Task: estimate the PBE+D3 result for Ga<sub>2</sub>Li<sub>2</sub>SSe<sub>3</sub>(010) surface (No. 8) (slab thickness = 5.9 Å).
Answer: IP 5.80 eV

Task: estimate the LDA result for face-centered cubic ruthenium metal(001) surface (slab thickness = 7.5 Å).
Answer: γ<sub>surf</sub> 3.52 J/m^2